Calculations on Na2Mn2TaSe6 [#12] with DFT (r2SCAN) yield a Ta–Se nearest-neighbor distance of 2.56 Å, a Mn–Se nearest-neighbor distance of 2.60 Å and a Na–Se nearest-neighbor distance of 2.96 Å. Calculations on GdAuSn [#186] with DFT (r2SCAN) yield an Au–Sn nearest-neighbor distance of 2.82 Å and a Gd–Au nearest-neighbor distance of 3.02 Å. With DFT (r2SCAN), we obtain for TaNb4Au [#10] a first-neighbor distance r(Au–Au) of 2.75 Å, a first-neighbor distance r(Nb–Nb) of 2.75 Å and a first-neighbor distance r(Ta–Ta) of 2.75 Å. Calculations on TlLa(SO3)2 [C2/c] with DFT (r2SCAN) yield a S–O nearest-neighbor distance of 1.52 Å, a La–O nearest-neighbor distance of 2.45 Å and a Tl–O nearest-neighbor distance of 2.87 Å. With r2SCAN+rVV10, we obtain for triclinic boron trihydroxide a H–O nearest-neighbor distance of 0.99 Å and a B–O nearest-neighbor distance of 1.37 Å. Calculations on Sc2Zn2Ga [#12] with DFT (r2SCAN) yield a Zn–Ga nearest-neighbor distance of 2.46 Å and a Sc–Zn nearest-neighbor distance of 2.84 Å. Calculations on TiFe4Sn [F-43m] with DFT (r2SCAN) yield a first-neighbor distance r(Fe–Fe) of 2.45 Å, a Fe–Sn nearest-neighbor distance of 2.87 Å and a Ti–Fe nearest-neighbor distance of 2.87 Å. Calculations on Ce2AgBr8 [C2/m] with r2SCAN+rVV10 yield an Ag–Br nearest-neighbor distance of 2.70 Å and a Ce–Br nearest-neighbor distance of 2.89 Å. Calculations on Sn4SiSe6 [#9] with r2SCAN+rVV10 yield a Si–Se nearest-neighbor distance of 2.23 Å and a Sn–Se nearest-neighbor distance of 2.67 Å. With r2SCAN+U+rVV10, we obtain for CuFeIBr3 [#1] a Fe–Br nearest-neighbor distance of 2.38 Å, a Cu–Br nearest-neighbor distance of 2.43 Å and a Cu–I nearest-neighbor distance of 2.55 Å. Calculations on HgOsBr6 [#15] with r2SCAN+rVV10 yield an Os–Br nearest-neighbor distance of 2.42 Å and a Hg–Br nearest-neighbor distance of 2.70 Å. Calculations on Rb3Ag2FeCl9 [P-3m1] with r2SCAN+U+rVV10 yield a Fe–Cl nearest-neighbor distance of 2.39 Å, an Ag–Cl nearest-neighbor distance of 2.53 Å and a Rb–Cl nearest-neighbor distance of 3.49 Å. Calculations on Na3Rh3GeO8 [#166] with DFT (r2SCAN) yield a Ge–O nearest-neighbor distance of 1.92 Å, a Rh–O nearest-neighbor distance of 2.05 Å and a Na–O nearest-neighbor distance of 2.37 Å. Calculations on KCo(SO4)2 [P-1] with r2SCAN+U yield a S–O nearest-neighbor distance of 1.45 Å, a Co–O nearest-neighbor distance of 1.93 Å and a K–O nearest-neighbor distance of 2.88 Å. With DFT (r2SCAN), we obtain for Ca8Pt2Cu [#8] a Ca–Pt nearest-neighbor distance of 2.89 Å and a Ca–Cu nearest-neighbor distance of 3.10 Å. Calculations on Mg2Pt5In [#55] with DFT (r2SCAN) yield a Mg–Pt nearest-neighbor distance of 2.70 Å and a Pt–In nearest-neighbor distance of 2.74 Å. Calculations on GdCCl [#12] with r2SCAN+rVV10 yield a first-neighbor distance r(C–C) of 1.33 Å, a Gd–C nearest-neighbor distance of 2.34 Å and a Gd–Cl nearest-neighbor distance of 2.76 Å. Calculations on Ba2Au5Ga4 [#69] with DFT (r2SCAN) yield an Au–Ga nearest-neighbor distance of 2.59 Å and a Ba–Au nearest-neighbor distance of 3.57 Å. Calculations on TiPd3In2 [#65] with DFT (r2SCAN) yield a Ti–Pd nearest-neighbor distance of 2.64 Å and a Pd–In nearest-neighbor distance of 2.78 Å. Calculations on Sr6Sn2N [#164] with DFT (r2SCAN) yield a Sr–N nearest-neighbor distance of 2.56 Å and a Sr–Sn nearest-neighbor distance of 3.64 Å. Calculations on BaMg4Si2 [#65] with DFT (r2SCAN) yield a first-neighbor distance r(Si–Si) of 2.52 Å, a Mg–Si nearest-neighbor distance of 2.76 Å and a Ba–Si nearest-neighbor distance of 3.46 Å. With r2SCAN+rVV10, we obtain for C6H8BaO10S2 [P-1] a H–O nearest-neighbor distance of 0.97 Å, a H–C nearest-neighbor distance of 1.08 Å, a C–O nearest-neighbor distance of 1.34 Å, a first-neighbor distance r(C–C) of 1.39 Å, an O–S nearest-neighbor distance of 1.45 Å and a Ba–O nearest-neighbor distance of 2.70 Å. With DFT (r2SCAN), we obtain for Ba2Pd3CuGa4 [#115] a Cu–Ga nearest-neighbor distance of 2.53 Å, a Pd–Ga nearest-neighbor distance of 2.53 Å and a Ba–Pd nearest-neighbor distance of 3.41 Å. With r2SCAN+rVV10, we obtain for LaAg2SbSe4 [#74] an Ag–Se nearest-neighbor distance of 2.85 Å, a Sb–Se nearest-neighbor distance of 2.90 Å and a La–Se nearest-neighbor distance of 2.97 Å. Calculations on La8RhPt2 [#12] with DFT (r2SCAN) yield a La–Rh nearest-neighbor distance of 2.79 Å and a La–Pt nearest-neighbor distance of 3.00 Å. With r2SCAN+rVV10, we obtain for C34H35N3O2 [P1] a H–N nearest-neighbor distance of 1.01 Å, a C–H nearest-neighbor distance of 1.08 Å, a C–O nearest-neighbor distance of 1.22 Å, a C–N nearest-neighbor distance of 1.34 Å and a first-neighbor distance r(C–C) of 1.37 Å. With r2SCAN+rVV10, we obtain for Tl3GeTe3 [#2] a first-neighbor distance r(Ge–Ge) of 2.44 Å, a Ge–Te nearest-neighbor distance of 2.57 Å and a Tl–Te nearest-neighbor distance of 3.28 Å. With DFT (r2SCAN), we obtain for HgCrO4 (mercury(II) chromate) [#14] a Cr–O nearest-neighbor distance of 1.60 Å and a Hg–O nearest-neighbor distance of 2.10 Å. With DFT (r2SCAN), we obtain for YNi4Zn [#216] a first-neighbor distance r(Ni–Ni) of 2.39 Å, a Ni–Zn nearest-neighbor distance of 2.84 Å and an Y–Ni nearest-neighbor distance of 2.84 Å. With DFT (r2SCAN), we obtain for Mg3MoPd12 [P4/mmm] a Mo–Pd nearest-neighbor distance of 2.72 Å, a first-neighbor distance r(Pd–Pd) of 2.72 Å and a Mg–Pd nearest-neighbor distance of 2.76 Å. Calculations on Y2Co5B4 [#69] with DFT (r2SCAN) yield a Co–B nearest-neighbor distance of 1.97 Å and an Y–B nearest-neighbor distance of 2.81 Å. Calculations on Ba4SnBi4 [#137] with r2SCAN+rVV10 yield a Sn–Bi nearest-neighbor distance of 2.92 Å and a Ba–Sn nearest-neighbor distance of 3.51 Å.